Calculated properties

Calculations on Cu(Rh) in Ca2RhPdSn4 (Amm2) (1/4 substitution) with PBEsol yield a density of states within about 0.4 eV of the Fermi level of 0.374 states/eV per atom.
With HSE06, we obtain for Hf3NbAl8 (R3m) a density of states within about 0.4 eV of the Fermi level of 0.332 states/eV per atom.
Calculations on δ′-Ti2N with r²SCAN-L yield a density of states within about 0.4 eV of the Fermi level of 0.496 states/eV per atom.
Calculations on enargite-type Cu3SbS4 with r²SCAN-L yield a density of states within about 0.4 eV of the Fermi level of 0.260 states/eV per atom.
Calculations on Ta(Zr) (12-fold site) in ordered Zr0.75Ti0.25Rh (P4/mmm) (1/12 substitution) with SCAN+rVV10 yield a density of states within about 0.4 eV of the Fermi level of 0.851 states/eV per atom.
With r2SCAN, we obtain for Pt(Au) in Sr2Au2Bi (P4/mbm) (1/12 substitution) a density of states within about 0.4 eV of the Fermi level of 0.491 states/eV per atom.
With BEEF-vdW, we obtain for Au substituting for Ag in LaAg4Zn (F-43m) (1 in 16) a density of states within about 0.4 eV of the Fermi level of 0.474 states/eV per atom.
Calculations on Pb(Ta) (13-fold site) in Ta2Se (P4/nmm) (1/16 substitution) with rev-vdW-DF2 yield a density of states within about 0.4 eV of the Fermi level of 0.492 states/eV per atom.
With r2SCAN, we obtain for Ga(Si) in NbCoSi (P4/nmm) (1/8 substitution) a density of states within about 0.4 eV of the Fermi level of 0.441 states/eV per atom.
Calculations on MnZn4Ga8 (Immm) with PBEsol yield a density of states within about 0.4 eV of the Fermi level of 0.445 states/eV per atom, a spin polarisation near the Fermi level of -24.16 % and a largest spin moment on one atom of 1.910 μB.
Calculations on Mn(Si) (site 1 of 2) in hexagonal Pd2Si (16.7% Mn-doped) with TPSS yield a density of states within about 0.4 eV of the Fermi level of 0.340 states/eV per atom, a spin polarisation near the Fermi level of 7.32 %, a net spin moment of the cell of 4.679 μB and a largest spin moment on one atom of 4.004 μB.
With PBEsol, we obtain for a neutral P-on-Ni antisite (12-fold site) in FeNi3P2 (C2/c) (24-atom cell) a density of states within about 0.4 eV of the Fermi level of 0.514 states/eV per atom.